1. am-Al₆₀Ti₄₀, without spin, neighbours within 0.45 Å of the summed covalent radii: r2SCAN (remark: a learned potential made the glass) average Al-Al bond length, d_Al-Al 2.70 Å, mean Al-Ti distance 2.84 Å, average Ti-Ti bond length, d_Ti-Ti 3.11 Å